At the hybrid DFT (HSE06) level, a silicon interstitial in zincblende aluminum phosphide [F-43m, no. 216] shows a nearest-neighbour Si–Al distance, charge state +2 of 2.57 Å, a nearest-neighbour Si–P distance, charge state +1 of 2.26 Å and a nearest-neighbour Si–P distance, charge state 0 of 2.27 Å. At the DD-RSH-CAM level, Si on O's site in alpha-Al2O3 [R-3c] shows a nearest-neighbour Si–Al distance, charge state -1 of 2.13 Å, a displacement of Si from the lattice site in charge state -1 of 0.20 Å, a nearest-neighbour Si–Al distance, charge state -2 of 2.11 Å and a displacement of Si from the lattice site in charge state -2 of 0.18 Å.